DFT results

Al(N(CH3)2)2(EtCp) adsorbed on Al-terminated Ni2Al3(10-11); RPBE//rev-vdW-DF2 (remark: the same calculation in rev-vdW-DF2 missed its lab check; an adsorbate's ring lies on the surface, and has nearly left its metal); adsorption energy (negative if bound) -1.21 eV; formation energy (against Al(s), CH4(g), NH3(g) and H2(g)) 11.27 eV